Simulation summary

With LAK on r2SCAN geometries, we obtain for an O atom (bonded to 4 In; 3.02 Å from the defect) at interstitial H (charge -1; as a hydroxyl; nearest metals In at 2.3 Å, In at 2.7 Å, In at 2.7 Å, In at 2.8 Å and In at 3.1 Å) in am-In2O3 (remark: such values missed their lab check; a learned potential made the glass; it may ionize in a larger cell; metals trap two of the electrons, and in HSE06 such forms are almost never as stable as charge +1; includes a lasting rearrangement of the glass) a nuclear quadrupole coupling constant C_Q of ¹⁷O of 1.88 MHz. Calculations on an O atom (bonded to 1 Ga and 2 Zn at 1.82 to 2.05 Å) in amorphous Ga-Zn oxide (Ga:Zn = 1:5) (defect-free, quenched sample 5) with LAK on r2SCAN geometries (remark: such values missed their lab check; a learned potential made the glass) yield a nuclear quadrupole coupling constant C_Q of ¹⁷O of 5.11 MHz. With HSE06 on r2SCAN geometries, we obtain for an O atom (bonded to 3 Ga; 2.75 Å from the defect) at an O vacancy (charge +2; the missing O was bonded to 3 Ga; nearest metals Ga at 1.6 Å, Ga at 2.2 Å, Ga at 2.6 Å, Ga at 3.3 Å and Ga at 3.4 Å) in amorphous Ga-Zn-O with Ga:Zn = 5:1 (remark: such values missed their lab check; a learned potential made the glass; includes a lasting rearrangement of the glass) a nuclear quadrupole coupling constant C_Q of ¹⁷O of 4.81 MHz. Calculations on an O atom (bonded to 1 In and 2 Ga; 3.83 Å from the defect) at an O vacancy (charge +2; the missing O was bonded to 2 Ga and 1 Zn; nearest metals Ga at 1.9 Å, Zn at 2.3 Å, Ga at 2.6 Å, Zn at 3.2 Å and Zn at 3.2 Å) in amorphous In-Ga-Zn oxide (In:Ga:Zn = 1:2:1) with HSE06 on r2SCAN geometries (remark: such values missed their lab check; a learned potential made the glass) yield a nuclear quadrupole coupling constant C_Q of ¹⁷O of 5.12 MHz. Calculations on an O atom (bonded to 2 In and 2 Ga at 2.01 to 2.39 Å) in amorphous In-Ga-Zn-O (In:Ga:Zn = 2:3:1) (defect-free, quenched sample 8) with LAK on r2SCAN geometries (remark: such values missed their lab check; a learned potential made the glass; the sign means little, as η is near 1) yield a nuclear quadrupole coupling constant C_Q of ¹⁷O of 2.05 MHz. With HSE06 on r2SCAN geometries, we obtain for an O atom (bonded to 1 In, 1 Ga and 1 Zn; 3.01 Å from the defect) at an O vacancy with one H 3.1 Å away (charge -1; as H on metal; the missing O was bonded to 2 Ga and 1 Zn; the metals nearest to the vacant site are In at 1.8 Å, Zn at 2.1 Å, Ga at 2.7 Å, In at 3.0 Å and Ga at 3.1 Å) in amorphous In-Ga-Zn oxide (In:Ga:Zn = 1:1:2) (remark: such values missed their lab check; a learned potential made the glass; it may ionize in a larger cell; metals trap two of the electrons, and in HSE06 such forms are almost never as stable as charge +1) a nuclear quadrupole coupling constant C_Q of ¹⁷O of 4.32 MHz. With r2SCAN, we obtain for an O atom (bonded to 1 Ga and 2 Zn; 3.13 Å from the defect) at interstitial H (charge -1; as H on metal; nearest metals Zn at 1.7 Å, Zn at 1.7 Å, Ga at 2.6 Å, Ga at 3.0 Å and Zn at 3.4 Å) in amorphous Ga-Zn-O with Ga:Zn = 1:1 (remark: such values missed their lab check; a learned potential made the glass; the structure isn't a minimum in HSE06; usually not the lowest form at this charge) a nuclear quadrupole coupling constant C_Q of ¹⁷O of 4.39 MHz and a η_Q of 0.71. With HSE06 on r2SCAN geometries, we obtain for an O atom (bonded to 3 Ga; 3.59 Å from the defect) at interstitial H (charge +1; as a hydroxyl; nearest metals Ga at 2.3 Å, Ga at 2.6 Å, Ga at 2.7 Å, Ga at 2.7 Å and Ga at 2.9 Å) in am-Ga2O3 (remark: such values missed their lab check; a learned potential made the glass) a nuclear quadrupole coupling constant C_Q of ¹⁷O of 6.09 MHz. Calculations on an O atom (bonded to 3 Zn; 3.87 Å from the defect) at interstitial H (charge -1; as H on metal; nearest metals Zn at 1.6 Å, Zn at 1.7 Å, Zn at 2.0 Å, Zn at 2.7 Å and Zn at 3.4 Å) in amorphous Ga-Zn-O with Ga:Zn = 1:2 with LAK on r2SCAN geometries (remark: such values missed their lab check; a learned potential made the glass; usually not the lowest form at this charge) yield a nuclear quadrupole coupling constant C_Q of ¹⁷O of 4.52 MHz. With LAK on r2SCAN geometries, we obtain for an O atom (bonded to 2 In and 1 Ga; 3.64 Å from the defect) at interstitial H (charge -1; as H on metal; nearest metals Zn at 1.6 Å, In at 1.9 Å, In at 2.8 Å, Ga at 3.1 Å and In at 3.4 Å) in amorphous In-Ga-Zn-O (In:Ga:Zn = 3:2:1) (remark: such values missed their lab check; a learned potential made the glass; usually not the lowest form at this charge; includes a lasting rearrangement of the glass) a nuclear quadrupole coupling constant C_Q of ¹⁷O of 4.55 MHz. Calculations on an O atom (bonded to 3 In; to 3 In and 1 Ga without the defect; 2.90 Å from the defect) at an O vacancy (charge 0; the missing O was bonded to 4 In; nearest metals In at 1.7 Å, In at 2.3 Å, In at 2.6 Å, In at 2.7 Å and Ga at 2.9 Å) in amorphous In-Ga oxide (In:Ga = 3:1) with r2SCAN (remark: such values missed their lab check; a learned potential made the glass; it may ionize in a larger cell) yield a nuclear quadrupole coupling constant C_Q of ¹⁷O of -3.21 MHz and a η_Q of 0.55. With HSE06 on r2SCAN geometries, we obtain for an O atom (bonded to 2 In and 1 Ga; 2.55 Å from the defect) at interstitial H (charge -1; as H on metal; nearest metals Ga at 1.6 Å, In at 2.5 Å, Ga at 2.7 Å, Ga at 2.8 Å and In at 3.5 Å) in amorphous In-Ga-O with In:Ga = 1:2 (remark: such values missed their lab check; a learned potential made the glass; usually not the lowest form at this charge; includes a lasting rearrangement of the glass) a nuclear quadrupole coupling constant C_Q of ¹⁷O of 4.19 MHz. With HSE06 on r2SCAN geometries, we obtain for an O atom (bonded to 1 In and 2 Ga; 3.57 Å from the defect) at interstitial H (charge -1; as a hydroxyl; nearest metals Zn at 2.4 Å, Ga at 2.5 Å, Zn at 2.6 Å, Ga at 2.6 Å and In at 3.1 Å) in amorphous In-Ga-Zn-O (In:Ga:Zn = 1:4:1) (remark: such values missed their lab check; a learned potential made the glass; metals trap two of the electrons, and in HSE06 such forms are almost never as stable as charge +1; includes a lasting rearrangement of the glass) a nuclear quadrupole coupling constant C_Q of ¹⁷O of 3.26 MHz. Calculations on an O atom (neighbours Ga at 1.81 Å (which has 4 O), Zn at 2.01 Å (3 O), In at 2.43 Å (6 O), In at 2.51 Å (6 O); 3.15 Å from the defect) at an O vacancy (charge 0; the missing O was bonded to 3 In and 1 Zn; nearest metals In at 1.7 Å, Zn at 1.8 Å, In at 2.1 Å, In at 2.6 Å and Zn at 3.5 Å) in amorphous In-Ga-Zn-O (In:Ga:Zn = 2:1:2) with LAK on r2SCAN geometries (remark: such values missed their lab check; a learned potential made the glass) yield a nuclear quadrupole coupling constant C_Q of ¹⁷O of -2.77 MHz and a η_Q of 0.70. Calculations on an O atom (of a hydroxyl; neighbours Ga at 1.86 Å (which has 3 O), Zn at 2.05 Å (4 O); H at 1.005 Å; 1.01 Å from the defect) at an O vacancy holding two H (charge +2; as one H on metal and a hydroxyl; the missing O was bonded to 2 Ga and 2 Zn; nearest metals Ga at 1.7 Å, Ga at 2.3 Å, Zn at 2.4 Å, Zn at 2.5 Å and Ga at 3.5 Å) in amorphous Ga-Zn oxide (Ga:Zn = 2:1) with r2SCAN (remark: such values missed their lab check; a learned potential made the glass) yield a nuclear quadrupole coupling constant C_Q of ¹⁷O of 4.52 MHz and a η_Q of 0.71. Calculations on an O atom (bonded to 2 In and 1 Ga; to 1 In and 2 Ga without the defect; 3.10 Å from the defect) at interstitial H (charge -1; as H on metal; nearest metals In at 1.8 Å, In at 2.1 Å, Zn at 3.0 Å, In at 3.1 Å and In at 3.4 Å) in amorphous In-Ga-Zn-O (In:Ga:Zn = 4:1:1) with LAK on r2SCAN geometries (remark: such values missed their lab check; a learned potential made the glass; usually not the lowest form at this charge) yield a nuclear quadrupole coupling constant C_Q of ¹⁷O of 3.51 MHz. With LAK on r2SCAN geometries, we obtain for an O atom (neighbours In at 2.08 Å (which has 5 O), In at 2.12 Å (5 O), In at 2.18 Å (5 O), In at 2.61 Å (6 O); 2.58 Å from the defect) at interstitial H (charge -1; as H on metal; nearest metals In at 1.9 Å, In at 1.9 Å, Ga at 2.3 Å, In at 3.2 Å and Ga at 3.3 Å) in amorphous In-Ga-O with In:Ga = 2:1 (remark: such values missed their lab check; a learned potential made the glass; usually not the lowest form at this charge) a nuclear quadrupole coupling constant C_Q of ¹⁷O of 3.42 MHz and a η_Q of 0.68. Calculations on an O atom (bonded to 1 In, 1 Ga and 1 Zn; 2.50 Å from the defect) at an O vacancy with one H 2.2 Å away (charge -1; as H on metal; the missing O was bonded to 2 In and 2 Ga; the metals nearest to the vacant site are In at 1.5 Å, Zn at 1.7 Å, In at 2.3 Å, Ga at 2.8 Å and Ga at 3.7 Å) in amorphous In-Ga-Zn oxide (In:Ga:Zn = 4:2:3) with HSE06 on r2SCAN geometries (remark: such values missed their lab check; a learned potential made the glass; metals trap two of the electrons, and in HSE06 such forms are almost never as stable as charge +1) yield a nuclear quadrupole coupling constant C_Q of ¹⁷O of 6.15 MHz. With r2SCAN, we obtain for an O atom (bonded to 4 In; 3.85 Å from the defect) at interstitial H (charge -1; as a hydroxyl; nearest metals In at 2.4 Å, In at 2.7 Å, In at 2.7 Å, In at 3.3 Å and In at 3.4 Å) in amorphous In-Zn oxide (In:Zn = 2:1) (remark: such values missed their lab check; a learned potential made the glass; it may ionize in a larger cell; metals trap two of the electrons, and in HSE06 such forms are almost never as stable as charge +1) a nuclear quadrupole coupling constant C_Q of ¹⁷O of 3.05 MHz and a η_Q of 0.45. Calculations on an O atom (bonded to 1 Ga and 3 Zn at 1.86 to 2.09 Å) in amorphous In-Ga-Zn-O (In:Ga:Zn = 1:3:6) (defect-free, quenched sample 8) with r2SCAN with semicore states (remark: such values missed their lab check; a learned potential made the glass) yield a nuclear quadrupole coupling constant C_Q of ¹⁷O of -3.05 MHz. With HSE06 on r2SCAN geometries, we obtain for an O atom (bonded to 3 In; 3.48 Å from the defect) at interstitial H (charge +1; as a hydroxyl; nearest metals In at 2.5 Å, In at 2.6 Å, In at 2.7 Å, In at 2.8 Å and Zn at 2.9 Å) in amorphous In-Zn oxide (In:Zn = 5:1) (remark: such values missed their lab check; a learned potential made the glass) a nuclear quadrupole coupling constant C_Q of ¹⁷O of 5.61 MHz. With r2SCAN, we obtain for an O atom (bonded to 1 In and 2 Ga; 2.98 Å from the defect) at an O vacancy (charge 0; the missing O was bonded to 2 In and 1 Ga; nearest metals Ga at 1.6 Å, In at 2.0 Å, In at 2.3 Å, In at 3.6 Å and In at 3.7 Å) in amorphous In-Ga-O with In:Ga = 1:1 (remark: such values missed their lab check; a learned potential made the glass) a nuclear quadrupole coupling constant C_Q of ¹⁷O of 6.19 MHz and a η_Q of 0.30. With HSE06 on r2SCAN geometries, we obtain for an O atom (bonded to 3 Ga; 2.75 Å from the defect) (the higher in coupling of 2 such) at an O vacancy with one H 3.2 Å away (charge -1; as H on metal; the missing O was bonded to 3 Ga; the metals nearest to the vacant site are Ga at 1.6 Å, In at 1.8 Å, Ga at 2.1 Å, Ga at 3.1 Å and Ga at 3.4 Å) in amorphous In-Ga-O with In:Ga = 1:5 (remark: such values missed their lab check; a learned potential made the glass; metals trap two of the electrons, and in HSE06 such forms are almost never as stable as charge +1) a nuclear quadrupole coupling constant C_Q of ¹⁷O of 6.27 MHz. Calculations on an O atom (bonded to 2 In and 2 Zn; 3.23 Å from the defect) at an O vacancy (charge 0; the missing O was bonded to 2 In and 2 Zn; nearest metals In at 1.5 Å, Zn at 1.8 Å, Zn at 2.2 Å, Ga at 3.0 Å and In at 3.1 Å) in amorphous In-Ga-Zn-O (In:Ga:Zn = 1:1:4) with r2SCAN (remark: such values missed their lab check; a learned potential made the glass) yield a nuclear quadrupole coupling constant C_Q of ¹⁷O of -2.11 MHz and a η_Q of 0.65. With LAK on r2SCAN geometries, we obtain for an O atom (neighbours Ga at 1.87 Å (which has 4 O), Zn at 1.89 Å (3 O), In at 2.08 Å (5 O); 3.74 Å from the defect) at an O vacancy holding one H (charge -1; as H on metal; the missing O was bonded to 2 In, 1 Ga and 1 Zn; nearest metals Ga at 2.1 Å, In at 2.2 Å, Zn at 2.2 Å, In at 2.4 Å and Zn at 3.2 Å) in amorphous In-Ga-Zn oxide (In:Ga:Zn = 1:3:2) (remark: such values missed their lab check; a learned potential made the glass; it may ionize in a larger cell; metals trap two of the electrons, and in HSE06 such forms are almost never as stable as charge +1) a nuclear quadrupole coupling constant C_Q of ¹⁷O of 4.64 MHz and a η_Q of 0.12.